Computed values

We ran r2SCAN+rVV10 on the (101̄) surface of Ca₃Ga₃N₅ (space group P1̄) and found that its electron affinity χ from a semilocal functional is 1.22 eV and its ionization potential (semilocal DFT) is 3.47 eV. When the (001) surface of t-BaSnF₄ is calculated with r2SCAN+rVV10, the electron affinity χ from a semilocal functional is 2.03 eV and the ionization potential (semilocal DFT) is 5.83 eV.